Within HSE06@PBE, Cd$_2$SSe [Pm, #6] (uniaxial [100] strain of -1.5%) is found to have a calculated smallest valence-to-conduction band gap at the same k-point of 1.599 eV.
Ca$_3$SeSi [Imma, #74] was studied in PBEsol, where its calculated smallest valence-to-conduction band gap at the same k-point equals 0.421 eV.
GeSiO4 [P21/c] was studied in PBEsol, where its calculated smallest valence-to-conduction band gap at the same k-point equals 2.980 eV.
LaLiO$_7$V$_2$ [I$\bar{4}$m2, #119] (uniaxial [110] strain of +3%) was studied in PBE0, where its calculated smallest valence-to-conduction band gap at the same k-point equals 2.381 eV.
Within GW (G0W0 from PBE), CdMgO$_6$Sn$_2$ [R3, #146] ((0001) plane strained biaxially by +2%) is found to have a calculated smallest valence-to-conduction band gap at the same k-point of 2.726 eV.
A freestanding sheet of BrINbO (in-plane ε$_{xx}$ = ε$_{yy}$ = +1.5%) was studied in rVV10, where its calculated smallest valence-to-conduction band gap at the same k-point equals 0.917 eV.
Within PW91, CdO$_4$Y$_2$ [I4/mmm, #139] (at 4 GPa) (remark: doubtful: the gap is so narrow that the bands may be crossed or inverted) is found to have a calculated smallest valence-to-conduction band gap at the same k-point of 0.456 eV.
Within HSE06, Ge$_3$O$_8$Sn$_3$Zn$_2$ [P4mm, #99] is found to have a calculated smallest valence-to-conduction band gap at the same k-point of 1.698 eV.